Q: What does HISS give for an O vacancy with added 2 F near the interface of HfSiO4 on Si(001) (0.4 Å into the amorphous HfSiO4 from interface 1, the upper (001) face of Si against HfSiO4) (remark: one site in one model; shallow levels aren't counted)?
A: The Fermi-level-independent charge state within the band gap of Si is 0.00 e.